Simulation summary

Q: What does LDA give for B2 AgSc in Pm3̄m?
A: The density of states within about 0.4 eV of the Fermi level is 1.022 states/eV per atom.

Task: estimate the LDA (VWN) result for trigonal C₆Si₃TaTi₂ in P3m1 (remark: doubtful: the average over energy may be far from the value at the Fermi level itself, and can even change the other way).
Answer: density of states within about 0.4 eV of the Fermi level 0.266 states/eV per atom

Q: What does PBEsol+SOC give for orthorhombic As₂BaMnNi in F222?
A: The density of states within about 0.4 eV of the Fermi level is 0.719 states/eV per atom, the largest spin moment on one atom is 2.877 μB and the largest orbital moment on one atom, in size is 0.018 μB.

Q: What does LDA (VWN) give for trigonal Nb₅S₆Ta in P3̄1m (+1% (0001) biaxial strain)?
A: The density of states within about 0.4 eV of the Fermi level is 0.627 states/eV per atom.

Task: estimate the vdW-DF-cx result for Pd3Al in Immm.
Answer: density of states within about 0.4 eV of the Fermi level 0.532 states/eV per atom

Task: estimate the HSE06 result for α′-Ag₃In in Pm3̄m.
Answer: density of states within about 0.4 eV of the Fermi level 0.279 states/eV per atom

Q: What does r2SCAN give for tetragonal Al₃IrNiPt in P4mm?
A: The density of states within about 0.4 eV of the Fermi level is 0.314 states/eV per atom and the highest zone-centre vibration of the computed cell is 404.1 cm⁻¹.

Task: estimate the optB88-vdW result for orthorhombic Cu₂Mg₃NiY₆ in Cmmm.
Answer: density of states within about 0.4 eV of the Fermi level 0.860 states/eV per atom

Q: What does PBEsol give for Sc2NbSiO7 in Cm (on the lattice of Sc2NbVO7) (remark: doubtful: a missing or small moment may come from starting with too little spin, or none)?
A: The density of states within about 0.4 eV of the Fermi level is 0.374 states/eV per atom.

Task: estimate the HSEsol result for tetragonal CuNb₂ in P4/nmm.
Answer: density of states within about 0.4 eV of the Fermi level 0.553 states/eV per atom

Q: What does PBEsol give for orthorhombic Au₄Nb in Fmmm (remark: doubtful: it relaxed to a cell whose proportions differ from the given one's by over 8%)?
A: The density of states within about 0.4 eV of the Fermi level is 0.502 states/eV per atom and the highest zone-centre vibration of the computed cell is 215.1 cm⁻¹.

Task: estimate the TM result for cubic CaIr₄Y in F4̄3m.
Answer: density of states within about 0.4 eV of the Fermi level 0.777 states/eV per atom

Task: estimate the PBEsol result for cubic La₆NOSn₂ in Fm3̄m.
Answer: density of states within about 0.4 eV of the Fermi level 0.794 states/eV per atom, shear modulus (Hill average) 43.05 GPa, Young's modulus (Hill average) 109.0 GPa, highest zone-centre vibration of the computed cell 370.4 cm⁻¹, energy of mixing from La3SnO and La3SnN in the Pm-3m structure -13.19 meV/atom and Poisson's ratio (Hill average) 0.266

Q: What does LDA (VWN) give for trigonal Nb₃S₈Sn in P3̄m1?
A: The density of states within about 0.4 eV of the Fermi level is 0.457 states/eV per atom.

Q: What does r2SCAN give for tetragonal AgAl₂AuLa₈ in I4/mmm?
A: The density of states within about 0.4 eV of the Fermi level is 0.959 states/eV per atom.

Task: estimate the HSE12s result for Ba2Ca8ZnCd in I4/mmm.
Answer: density of states within about 0.4 eV of the Fermi level 0.950 states/eV per atom

Q: What does HSE06 give for monoclinic Sb₂SeY₃ in C2/m?
A: The density of states within about 0.4 eV of the Fermi level is 0.271 states/eV per atom.

Task: estimate the r2SCAN result for tetragonal AlV₄W in P4/mmm.
Answer: density of states within about 0.4 eV of the Fermi level 0.913 states/eV per atom and highest zone-centre vibration of the computed cell 370.1 cm⁻¹

Q: What does r2SCAN give for Pt4CuAgGa2 in Cmmm?
A: The density of states within about 0.4 eV of the Fermi level is 0.240 states/eV per atom and the highest zone-centre vibration of the computed cell is 218.4 cm⁻¹.

Task: estimate the r2SCAN+rVV10 result for rhombohedral Cu₃GaNiZr in R3m.
Answer: density of states within about 0.4 eV of the Fermi level 0.344 states/eV per atom

Task: estimate the TM result for hexagonal Hf₂MoN₆Zr₃ in P6̄2m.
Answer: density of states within about 0.4 eV of the Fermi level 0.370 states/eV per atom

Task: estimate the r2SCAN result for monoclinic ordered Hf₀.₂₅Zr₀.₇₅Ge in Cm.
Answer: density of states within about 0.4 eV of the Fermi level 0.359 states/eV per atom, highest zone-centre vibration of the computed cell 260.1 cm⁻¹ and energy of mixing from ZrGe and HfGe in the Cmcm structure 0.732 meV/atom

Task: estimate the PBEsol result for PrCo2B2 in I4/mmm.
Answer: density of states within about 0.4 eV of the Fermi level 1.452 states/eV per atom, spin polarisation near the Fermi level 72.94 % and largest spin moment on one atom 1.766 μB

Task: estimate the HSE03+SOC result for Ca4RuIrRh2N4 in Fmmm.
Answer: density of states within about 0.4 eV of the Fermi level 0.369 states/eV per atom